Computed values

Task: estimate the r²SCAN result for Al_Ti at the Σ5 (310)[001] symmetrical tilt grain boundary in B1 TiN (solute on the Ti site 2.1 Å away from the interface plane, boundary area of 0.57 nm² per solute atom) (remark: not checked against measurements).
Answer: E$_{seg}$ relative to a substitutional site in bulk TiN (negative if bound) 0.18 eV